Computed values

MnNi3 in P63/mmc by HSE06 -> total magnetic moment per atom 1.54 μB per atom [expt.: MnNi3 (Cu3Au type, Pm-3m): saturation moment per atom 1.1 μB (0 K, ordered)]
TaPt12Al3 in P4/mmm, neutral B interstitial, 32 atoms per supercell, pure elements as reference by PBEsol -> E_form 1.52 eV
Ti5Se4 (001) surface in I4/m, slab thickness = 5.1 Å by r2SCAN+SOC (remark: doubtful: it includes the strain energy of another functional's geometry) -> specific surface energy 1.24 J/m²
Cu4ZnCoPb2Se8 in Amm2 by PBEsol -> electronic density of states near the Fermi level (within about 0.4 eV) 0.479 states/eV per atom, spin polarization ratio near the Fermi energy -0.84 %, highest spin magnetic moment among all atomic sites 1.217 μ_B, formation energy referenced to the I-42m phases of Cu2CoPbSe4 and Cu2ZnPbSe4 -6.112 meV atom⁻¹
ScCr2Te4 (001) surface in C2/m, slab thickness = 18.4 Å by PBEsol -> specific surface energy 0.93 J/m²
Ca3Pd2As4 (110) surface in C2/m, slab thickness = 8.1 Å by optB88-vdW -> workfunction 3.86 eV
TaZn3 (0001) surface in P63/mmc, slab thickness = 11.1 Å by r2SCAN -> workfunction 4.26 eV
Zr4TaS10 in C2/m, sheet, 2 layers by rVV10 -> workfunction 5.47 eV
Pb4MgSe4S in I4 by PET-MAD-S 1.6 (machine-learned potential) -> C44 13.48 GPa, ω_max(Γ) of the simulation cell 231.3 cm⁻¹, formation energy referenced to the I4 phases of Pb4MgS5 and Pb4MgSe5 -1.925 meV atom⁻¹, polycrystalline Poisson's ratio ν (Hill average) 0.287, longitudinal wave velocity of the polycrystalline aggregate 3.287 km s⁻¹, isotropic aggregate V_S 1.796 km s⁻¹
Ga2Al3BAs6 in Pm, Pb dopant on a Ga site (site 2 of 2), 1/4 substitution by optB86b-vdW (remark: doubtful: it includes the strain energy of another functional's geometry) -> substitution energy E_sub 1.83 eV
Ti3Bi in C2, neutral missing Bi atom, 32-atom supercell, Ti-rich conditions by r2SCAN -> E_form 1.95 eV
L10 NiFe in P4/mmm, Co dopant on a Fe site, 1/16 substitution by PBEsol -> substitution energy E_sub 0.02 eV
AgCu5Zn4 (101) surface in P4/mmm, slab thickness = 8.6 Å by LDA (remark: doubtful: it includes the strain energy of another functional's geometry) -> specific surface energy 1.74 J/m²
MnSn4Te5 in I4, neutral Cu interstitial, periodic cell with 30 atoms by r2SCAN (remark: not the ground state; doubtful: the moment doesn't fit the electron count, so bands are partly filled on this k-mesh) -> net spin magnetisation per cell 15.21 μ_B, highest spin magnetic moment among all atomic sites 4.357 μ_B
Co3Ni in R-3m, (11-20) surface, 7.3 Å film by HSE06 -> theoretical band gap 0.00 eV
Ta3W5 (110) surface in P4/mmm, slab thickness = 6.8 Å by r2SCAN -> electronic density of states near the Fermi level (within about 0.2 eV) 0.884 states/eV per atom
CoAuCu4Sn6 (10-10) surface in P-3m1, slab thickness = 3.5 Å by r2SCAN (remark: doubtful) -> workfunction 4.45 eV
CdZn3S2Se2 in Pm, neutral S-on-Cd antisite, 32-atom cell by HSE06 -> mean radial shift ⟨Δr⟩ of the defect's first neighbours (negative if inward) -0.015 angstrom, maximum change in position of a host atom 0.235 angstrom
Pd3NiSn6 in P21/c, neutral missing Sn atom (next to 1 Ni, 4 Pd and 4 Sn), periodic cell with 40 atoms by r2SCAN+rVV10 -> electronic density of states near the Fermi level (within about 0.4 eV) 0.418 states/eV per atom
SrMg2P2 in P-3m1 by SevenNet-l3i5 (machine-learned potential) -> volume 23.4 Å³ per atom
Ga4Al2In2Te3SeS4 in Cm by PET-OMat-S+D3(BJ) (machine-learned potential) -> volume 26.0 Å³ per atom
YAgSSe in R-3m by r2SCAN+D3(BJ) -> hole effective mass (harmonic mean over directions) 1.091 mₑ
MgLaSc2Pd4 (11-20) surface in R-3m, slab thickness = 9.1 Å by HSE06 -> electronic density of states near the Fermi level (within about 0.2 eV) 0.490 states/eV per atom
InGa5Al2N8 in P-4m2, Si dopant on a N site (next to 1 Al and 3 Ga), 1/16 substitution by HSE06 -> unit-cell edge length a 6.511 angstrom, unit-cell edge length c 4.583 angstrom, average bond length at the dopant site (4 nearest neighbors) 2.286 angstrom, change in average atomic volume 4.912 %